Calculated properties

When Sr3O2 (P-1, No. 2) is calculated with r2SCAN meta-GGA (remark: the magnetic order is undecided), the magnetization M is 0.01 μB/atom.

When AlTi3P4 (P63/mmc, No. 194) is calculated with r²SCAN+rVV10, the magnetization M is 0.00 μB/atom.